First-principles data

bare W(110) versus amorphous SiO2 with 4.1 OH per nm², initial uptake of HfCl4 after the inhibitor iodoethane (100 Pa; a layer with a one-molecule gap in each cell wherever it stays), precursor at 10 Pa; transition-state theory on optB88-vdW//r2SCAN+rVV10 (no better than guessing on published processes) (remark: r2SCAN+rVV10 missed its lab check on sticking probabilities; first steps on ideal surfaces, not a film's selectivity; one patch of a glass that a learned potential made; the slab has a lower form; this approach missed its lab check on selectivity; uptake on W(110) may be too high); log10 of the ratio of the uptake rate on W(110) to that on SiO2 at 150 °C 0.0; log10 of the ratio of the uptake rate on W(110) to that on SiO2 at 250 °C -0.4